Crystal	Space group	System	Theory	Remark	mh* (harmonic average over directions) [mₑ]
gallium niobate	P21/c, #14	at the lattice parameters of AlNbO4	DFT (PBEsol)	-	1.808
delafossite CuYO2	R-3m	-	GLLB-SC	doubtful	3.308
Cd2ZnS2Se	P3m1, #156	-	GLLB-SC	-	0.430
Ge2ZrTiO6	Pmm2	-	r2SCAN meta-GGA	doubtful	0.679